Cd2Hg4STe5 in P3m1, +1.5% uniaxial strain along [1-100] | SOGGA | energy relative to the unstrained cell 0.679 meV/atom | uniaxial stress, positive in tension 0.527 GPa
Ti2Mn2Ru in R-3m | GGA-PBEsol | magnetic moment 0.2 μB per atom
Cd4 Pb1 S5 in I4/mmm | HSE | calculated band gap 0.0 eV
MgPbSn2Te4 in P2/m, +3% biaxial strain in the (001) plane | PET-MAD-S 1.6 (machine-learned potential) | lowest optical phonon at the zone centre (negative if imaginary) -28.50 cm⁻¹
ferroelectric LiNbO3 in R3c, -1.2% uniaxial strain along [0001] | QSGW | calculated band gap 6.2 eV; vs lab value: unstrained LiNbO3 (trigonal, R3c): band gap 4.0 eV
Ba10 Ca1 La1 in I4/mmm, +2% biaxial strain in the (100) plane | MACE-MPA-0 (machine-learned potential) | lowest optical phonon at the zone centre (negative if imaginary) 23.63 cm⁻¹
L12 CrPt3, +2.25% biaxial strain in the (110) plane | AM05 | lowest optical phonon at the zone centre (negative if imaginary) 112.9 cm⁻¹
LiLa2AuO2Se2 in P-4m2, +2.4% biaxial strain in the (001) plane | vdW-DF-C09 | energy relative to the unstrained cell 8.683 meV/atom | mean in-plane stress, positive in tension 2.897 GPa
Ga1 La2 Ni1 O6 in R-3 | PBEsol+SOC | density of states within about 0.2 eV of the Fermi level 0.204 states/eV per atom | largest spin moment on one atom 0.744 μB | largest orbital moment on one atom, in size 0.062 μB
In1 Mg1 N2 V4 in P-6m2 | GGA-PBEsol | phonon-limited resistivity at 300 K 32 μΩ cm
theta-aluminium oxide, at 6 GPa | HSE | calculated smallest direct gap 7.176 eV; vs lab value: Al2O3 (hR10, R-3c) at ambient pressure: band gap 8.7 eV (ceramic, >99% purity)
Li2MgZnH6 in R3, at 3 GPa | r²SCAN | static dielectric constant 13
K1 Li1 O2 Pd1 in C2/m | GGA-PBEsol | volume 16 Å³ per atom
Ga3 In1 P2 Sb2 in C2 | HSE | calculated smallest direct gap 1.228 eV | hole mass (harmonic mean over directions) 0.155 m_e
HfS in P63/mmc, on the lattice of TiS | HISS | calculated band gap 0.0 eV
H6 Na1 Ru1 Sc1 in F-43m | r2SCAN+SOC | calculated smallest direct gap 2.864 eV